| formula | symmetry | system | method | remark | computed band gap [eV] | measured |
|---|---|---|---|---|---|---|
| rhombohedral Ag2TaNbO6 | R3 | +3% biaxial strain in the (0001) plane, other dimensions held | PBEsol | doubtful | 2.05 | - |
| diantimony trisulfide | - | two-dimensional (2D) nanosheet, -2% biaxial strain in its plane | BLYP+D3 | - | 1.32 | - |
| NiCu2Zn | P4/mmm | +1% biaxial strain in the (001) plane | RPBE | - | 0.00 | - |
| CuSbS2 | R3m | at 8 GPa | r2SCAN | - | 0.00 | CuSbS2 (Pnma) at ambient pressure: band gap = 1.5 eV (approximate) |
| ZrPdSi2 | Pmc21 | - | PBEsol | - | 0.00 | - |
| CsI | Pm-3m | on the lattice of TlI | LDA | - | 3.06 | unstrained CsI (phase not stated): band gap = 6.2 eV (Tl-activated, approximate) |
| orthorhombic MgCd2SSe2 | Imm2 | -3.6% biaxial strain in the (001) plane, other dimensions held | PBE | - | 1.33 | - |
| BeZnO2 | Pmn21 | -3% biaxial strain in the (001) plane | HSE06@PBE | - | 4.14 | - |